First-principles data

Q: What does DFT (PBEsol) give for monoclinic ordered Ta0.4Nb0.6N (No. 12) (at 4 GPa)?
A: The average volume per atom is 10 Å³/atom.

Q: What does DFT (PBE) give for monoclinic Mg2Cd3SeTe4 (No. 8) (+3% uniaxial strain along [010])?
A: The average volume per atom is 34 Å³/atom.